Calculated properties

Q: What does TASK give for iron substituting for gallium together with added hydrogen near the amorphous HfO2/amorphous InGaZnO4 interface (2.9 Å into the amorphous InGaZnO4 from interface 1) (remark: one site in one model; one charge is only metastable; the glass itself may hold the carrier; not checked against measurements)?
A: The (+1/0) charge transition level above the VBM of amorphous InGaZnO4 is 2.63 eV.

Task: estimate the rev-vdW-DF2 result for Mo(CH2CHCHCH2)2(a) → Mo(CH2CHCHCH2)(a) + CH2CHCHCH2(a) on the molybdenum (110) surface (remark: the barrier may be too low, as DFT didn't follow the whole path; the barrier may be far too high, as the path may not begin at the reactant's lowest pose).
Answer: transition-state Mo–C bond length for the bond being broken 3.44 angstrom, abs(ν_imag) at the TS, rigid slab 84 cm-1 and transition-state net Bader charge of the adsorbate -2.17 e

Q: What does r2SCAN meta-GGA give for interstitial Zn diffusion in hafnium diboride (space group P6/mmm) (remark: not checked against measurements; a lower path may be missing)?
A: The energy barrier for migration parallel to [001] is 3.51 eV, the upper bound on the migration barrier for three-dimensional diffusion is 3.59 eV and the diffusion barrier between interstitial sites, excluding paths that rest on a host atom's site is 0.26 eV.

Q: What does r2SCAN ΔSCF on r2SCAN+rVV10 geometries give for a C atom (bonded to 3 H and C; one of 3 alike) of intact adsorbed GaEt3 on bare Co(0001) (coverage 1.19 per nm²) (remark: its lab check passed, but had no case like this; at best metastable, as a reacted form is lower)?
A: The C 1s binding energy (referenced to the Fermi level, calibrated to one measured line) is 284.19 eV.

Task: estimate the binary-encounter-Bethe (BEB) theory on G0W0 levels//ωB97X-D3(BJ) result for gaseous Si(allyl)F3 (name: (allyl)trifluorosilane) (remark: not checked against measurements).
Answer: total electron-impact ionization cross section at 100 eV 12.8 Å², total electron-impact ionization cross section at 200 eV 10.9 Å², total electron-impact ionization cross section at 500 eV 6.81 Å² and total electron-impact ionization cross section at 1000 eV 4.23 Å²

Q: What does LAK with a full core hole on r2SCAN geometries give for an O atom (neighbours Ga at 1.85 Å (which has 4 O), Ga at 1.88 Å (5 O), In at 2.30 Å (6 O), In at 2.44 Å (6 O)) in non-crystalline In-Ga oxide of metal composition In:Ga = 3:1 (defect-free, quenched sample 8, 1 eV broadening, energy scale calibrated to ZnO's measured peak) (remark: such values missed their lab check; a learned potential made the glass)?
A: The photon energy at which the O K-edge absorption cross section first reaches 0.25 Mb is 532.62 eV, the centroid energy of the O K-edge absorption spectrum between 528 and 548 eV is 538.92 eV, the energy of the 1st of 4 peaks in the oxygen K-edge X-ray absorption spectrum is 534.2 eV, the E_peak (O K-edge XAS, 2nd of 4 peaks) is 538.2 eV, the E_peak (O K-edge absorption, peak 3 of 4) is 540.5 eV and the O K-edge XAS peak position (4th of 4 peaks) is 545.9 eV.

Task: estimate the r2SCAN with semicore states result for an O atom (bonded to 1 In and 3 Zn at 1.97 to 2.15 Å) in non-crystalline In-Zn oxide of metal composition In:Zn = 1:5 (defect-free, quenched sample 5) (remark: such values missed their lab check; a learned potential made the glass).
Answer: ¹⁷O NMR quadrupolar coupling parameter C_Q -2.07 MHz

Q: What does r2SCAN+rVV10 give for a top Cu atom (originally bonded to 4 Cl) carrying 1 NMe2 (the surface has 1 Cl fewer) on CuCl2(001) (1.67 nm² cell) (remark: a lower magnetic state may exist)?
A: The Bader charge of the Cu atom is 0.98 e, the summed ligand Bader charge is -0.24 e, the outward shift of the Cu atom is 0.43 angstrom, the shortest surface bond of the Cu atom is 2.28 angstrom and the number of bonds still linking the Cu atom to the surface is 3.